{"formula": "hydroxylated α-Al₂O₃(0001) (15.3 bridging OH/nm²)", "case": "band of the bend of OH bonded to two Al (the 2nd highest in wavenumber of 3 such; 2 modes per cell) at the reacting site before the step O-H* + SiMe3(NMe2) → O-SiMe3* + HNMe2, cell area 1.4 nm²", "xc": "r2SCAN+rVV10", "remark": "such values missed their lab check in r2SCAN+rVV10; less sure, as it couples to atoms that were held", "mean harmonic wavenumber weighted by IR intensity [cm^-1]": 807, "harmonic wavenumber after deuteration (H → D) [cm^-1]": 636}
{"formula": "4H-carborundum", "case": "pair made of substitutional magnesium on the silicon site and silicon on the carbon site, 4H polytype, charge 0, C3v symmetry, local vibrational mode: the 2nd highest of 2, mostly of atoms other than the defect's Mg, 2-fold degenerate, in a phonon gap", "xc": "PBEsol at r2SCAN's lattice", "remark": "its lab check passed, but had no case like this", "harmonic vibrational wavenumber [cm^-1]": 632}
{"formula": "β-Si₃N₄(0001) surface terminated with 6.0 NH₂ and 6.0 NH per nm²", "case": "band of the rock of NH2 bonded to Si (the higher in wavenumber of 2 such; 4 modes per cell) at the reacting site after the step N-H* + MoF6 → N-MoF5* + HF, cell area 1.5 nm²", "xc": "rev-vdW-DF2", "remark": "such values missed their lab check in r2SCAN+rVV10; the product may have lower forms", "mean harmonic wavenumber weighted by IR intensity [cm^-1]": 868}
{"formula": "(2×1) reconstruction of clean Si(001)", "case": "band of the bend of SiH bonded to three Si (2 modes per cell) at the reacting site after the step SiHCl3(g) → SiCl3* + H* (at the two atoms of one dimer (bare Si and bare Si)), cell area 2.4 nm²", "xc": "rev-vdW-DF2", "remark": "the product may have lower forms", "mean harmonic wavenumber weighted by IR intensity [cm^-1]": 591}
{"formula": "bixbyite In2O3", "sg": "Ia-3", "case": "vacancy of In next to interstitial H, charge -2, C1 symmetry, local vibrational mode: the 2nd highest of 3, a bend or wag of H across its bond to O", "xc": "PBEsol at r2SCAN's lattice", "harmonic vibrational wavenumber [cm^-1]": 1041}
{"formula": "hydroxylated m-ZrO₂(1̄11) with 4.5 bridging OH/nm²", "case": "band of the bend of OH bonded to two Zr (the higher in wavenumber of 2 such; 2 modes per cell) at the reacting site after the step O-H* + HfCl4 → O-HfCl3* + HCl, cell area 1.3 nm²", "xc": "r2SCAN+rVV10", "remark": "such values missed their lab check in r2SCAN+rVV10; the product may have lower forms", "mean harmonic wavenumber weighted by IR intensity [cm^-1]": 828, "harmonic wavenumber after deuteration (H → D) [cm^-1]": 611}
{"formula": "α-tin(II) oxide", "case": "pair made of substitutional yttrium on the tin site and an interstitial hydrogen atom, charge 0, C4v symmetry, local vibrational mode: the 2nd highest of 2, a bend or wag of H across its bond to Y, 2-fold degenerate", "xc": "r²SCAN", "harmonic vibrational wavenumber [cm^-1]": 606, "wavenumber ν̃ in the harmonic approximation from the smaller displacement set of the XC functional comparison [cm^-1]": 610}
{"formula": "gallium monophosphide", "case": "phosphorus on the gallium site, charge +2, Td symmetry, local vibrational mode: the only one found about its light atoms, 3-fold degenerate", "xc": "r²SCAN", "remark": "further local modes may be missing; may lie within the host's longitudinal optical band", "harmonic vibrational wavenumber [cm^-1]": 421, "harmonic wavenumber for a supercell of 64 lattice sites with single-k-point sampling [cm^-1]": 417}
{"formula": "OH-covered monoclinic HfO₂(1̄11) (2.3 terminal OH nm⁻², 2.3 bridging OH nm⁻²)", "case": "band of the O-H stretch of OH bonded to Hf and Zn (one mode per cell) at the reacting site after the step O-H* + ZnEt2 → O-ZnEt* + C2H6, cell area 1.3 nm²", "xc": "r2SCAN+rVV10", "remark": "such values missed their lab check in r2SCAN+rVV10; the product may have lower forms", "ω_harm [cm^-1]": 3768, "anharmonic frequency (Morse estimate) [cm^-1]": 3582, "harmonic wavenumber after deuteration (H → D) [cm^-1]": 2741}
{"formula": "H-terminated Si₀.₅Ge₀.₅(100)-(2×1) (one H per dimer atom)", "case": "band of the umbrella of CH3 bonded to N (mixed with the antisymmetric deformation of CH3 bonded to N; 7 modes per cell) at the reacting site after the step Si-H* + Hf(NMe2)4 → Si-Hf(NMe2)3* + HNMe2, cell area 1.2 nm²", "xc": "PBEsol", "remark": "one random arrangement of the alloy; the product may have lower forms", "mean harmonic wavenumber weighted by IR intensity [cm^-1]": 1382}
{"formula": "HfSiO4", "sg": "I41/amd", "case": "Si on Hf's site next to interstitial H, charge +1, C1 symmetry, local vibrational mode: the 2nd highest of 3, a bend or wag of H across its bond to O", "xc": "PBEsol at r2SCAN's lattice", "harmonic vibrational wavenumber [cm^-1]": 1243}
{"formula": "α-cristobalite SiO₂(101) surface with 4.9 single silanol groups per nm²", "case": "band of the Si-H stretch of SiH2 bonded to two O (2 modes per cell) at the reacting site after the step O-SiH2I* + H2O → O-SiH2(OH)* + HI (earlier: SiH2I2 binds at O-H and loses I as HI), cell area 1.6 nm²", "xc": "PBEsol", "remark": "such values missed their lab check in r2SCAN+rVV10; the product may have lower forms", "mean harmonic wavenumber weighted by IR intensity [cm^-1]": 2186}
{"formula": "(101̄0) surface of AlN with one NH₂ group bonded to each outermost aluminum and one hydrogen atom to each outermost nitrogen", "case": "band of the bend of NH bonded to Al and Hf (the higher in wavenumber of 2 such; one mode per cell) at the reacting site after the step N-H* + HfCl4 → N-HfCl3* + HCl, cell area 0.9 nm²", "xc": "rev-vdW-DF2", "remark": "the product may have lower forms", "ω_harm [cm^-1]": 974}
{"formula": "InGaZnO4", "sg": "P2/m", "case": "Al on Ga's site next to N on O's site, Ga and Zn ordered in rows, charge +2, C1 but nearly Cs symmetry, local vibrational mode: the highest of 4 found about its light atoms, mainly a stretch of O-N", "xc": "PBEsol at r2SCAN's lattice", "remark": "its lab check passed, but had no case like this; the defect has a further local mode, which wasn't calculated", "harmonic vibrational wavenumber [cm^-1]": 986}
{"formula": "gaseous LaCl3", "case": "name: lanthanum trichloride", "xc": "ωB97X-D3(BJ)", "vibrational wavenumber in the harmonic approximation (mode 1 out of 6, lowest first) [cm^-1]": 26, "vibrational wavenumber in the harmonic approximation (mode 2 out of 6, lowest first) [cm^-1]": 73, "vibrational wavenumber in the harmonic approximation (mode 3 out of 6, lowest first) [cm^-1]": 76, "vibrational wavenumber in the harmonic approximation (mode 4 out of 6, lowest first) [cm^-1]": 323, "vibrational wavenumber in the harmonic approximation (mode 5 out of 6, lowest first) [cm^-1]": 346, "vibrational wavenumber in the harmonic approximation (mode 6 out of 6, lowest first) [cm^-1]": 346}
{"formula": "gaseous AlOF⁺", "case": "doublet, cation of: fluorooxoaluminium", "xc": "ωB97X-D3(BJ)", "vibrational wavenumber in the harmonic approximation (mode 1 out of 4, lowest first) [cm^-1]": 170, "vibrational wavenumber in the harmonic approximation (mode 2 out of 4, lowest first) [cm^-1]": 186, "vibrational wavenumber in the harmonic approximation (mode 3 out of 4, lowest first) [cm^-1]": 728, "vibrational wavenumber in the harmonic approximation (mode 4 out of 4, lowest first) [cm^-1]": 1105}
{"formula": "gallium monoarsenide", "case": "pair made of substitutional silicon on the gallium site and an interstitial hydrogen atom, charge 0, C3v symmetry, local vibrational mode: the 3rd highest of 3, 2-fold degenerate", "xc": "HSE06 at r2SCAN's lattice", "harmonic wavenumber for a supercell of 64 lattice sites with single-k-point sampling [cm^-1]": 405}
{"formula": "gaseous GaHI", "case": "name: hydridoiodogallium", "xc": "ωB97X-D3(BJ)", "vibrational wavenumber in the harmonic approximation (mode 1 out of 3, lowest first) [cm^-1]": 255, "vibrational wavenumber in the harmonic approximation (mode 2 out of 3, lowest first) [cm^-1]": 519, "vibrational wavenumber in the harmonic approximation (mode 3 out of 3, lowest first) [cm^-1]": 1813}
{"formula": "gallium mononitride", "case": "pair made of substitutional boron on the gallium site and substitutional magnesium on the gallium site, charge -1, C1 symmetry, local vibrational mode: the 2nd highest of 8", "xc": "RPBE at r2SCAN's lattice", "remark": "may lie within the host's longitudinal optical band", "harmonic vibrational wavenumber [cm^-1]": 752}
{"formula": "mixed adlayer of H₂S, SH and H on sphalerite-structure ZnS(110), formed by adsorbing one molecule per top-layer Zn and dissociating a third of the molecules", "case": "band of the Zn-S stretch of SH bonded to Zn (2 modes per cell), cell area 1.2 nm²", "xc": "rev-vdW-DF2", "mean harmonic wavenumber weighted by IR intensity [cm^-1]": 298}
{"formula": "gaseous TiHF⁺", "case": "doublet, cation of: fluorohydridotitanium", "xc": "ωB97X-D3(BJ)", "vibrational wavenumber in the harmonic approximation (mode 1 out of 3, lowest first) [cm^-1]": 444, "vibrational wavenumber in the harmonic approximation (mode 2 out of 3, lowest first) [cm^-1]": 859, "vibrational wavenumber in the harmonic approximation (mode 3 out of 3, lowest first) [cm^-1]": 1891}
{"formula": "zinc monoxide", "case": "pair made of substitutional aluminum on the zinc site and substitutional nitrogen on the oxygen site, charge 0, Cs symmetry, local vibrational mode: the 3rd highest of 9", "xc": "PBEsol at r2SCAN's lattice", "remark": "its lab check passed, but had no case like this", "harmonic vibrational wavenumber [cm^-1]": 629}
{"formula": "Mo(110) with no preadsorbed species", "case": "band of the C-C stretch of CH3 bonded to C (mixed with the rock of CH3 bonded to C; skeletal bend at S bonded to C and three Mo; one mode per cell) at the reacting site after the step EtSH → SEt* + H* (EtSH dissociates at a bond to H), cell area 1.1 nm²", "xc": "r2SCAN+rVV10", "remark": "such values missed their lab check in r2SCAN+rVV10; the product may have lower forms", "ω_harm [cm^-1]": 1060, "harmonic wavenumber after deuteration (H → D) [cm^-1]": 902}
{"formula": "otherwise H-terminated Ge(110)", "case": "band of the bend of SH bonded to Ge (one mode per cell) at the reacting site after the step H2S(g) → SH* + H* (at two bonded surface atoms (bare Ge and bare Ge)), cell area 1.4 nm²", "xc": "PBEsol", "remark": "the product may have lower forms", "ω_harm [cm^-1]": 688}